Calculated properties

BiCo2Zr2Sb in P-4m2, #115 by DFT-PBE (remark: doubtful: it includes the strain energy of another functional's geometry) -> energy relative to the composition-weighted average of ZrCoBi and ZrCoSb in their F-43m forms 3.713 meV per atom